Task: estimate the PBE+D3(BJ) result for a sheet of Sn2SeS3 [P-3m1] (3 layers).
Answer: average electron effective mass 0.39 m0

Task: estimate the PBEsol result for a neutral vacant oxygen site (VO) (site 1 of 2) in Na2LiN3O6 [#8] (24-atom cell, μi = μi(pure element)).
Answer: E_f 2.93 eV

Task: estimate the PBEsol result for substitutional titanium on the tungsten site (TiW) in WN [#186] (with 5.56% titanium).
Answer: N(E) within ~0.4 eV of EF 0.662 states/eV per atom

Q: What does PBEsol give for a neutral Sn-on-Co antisite in Ru2CoSn [Fm-3m] (32-atom cell)?
A: The average displacement of first-nearest-neighbor atoms away from the defect site is 0.027 angstrom and the largest displacement of a host atom is 0.048 angstrom.

Task: estimate the HSEsol result for the (110) surface of zinc-blende AlP [F-43m] (5.8 Å film).
Answer: E_vac − E_VBM 6.10 eV

Task: estimate the PBE result for the (100) surface of Ge5C [Imm2] (3.8 Å film).
Answer: surface energy σ 0.63 J/m²

Q: What does HSE06 give for the MgZnSe2 (10-10) surface [#186] (film 10.8 angstroms in thickness)?
A: The conduction band minimum below the vacuum level is 3.98 eV.

Task: estimate the LDA result for CaGe [#63].
Answer: V/N 23.0 Å³/atom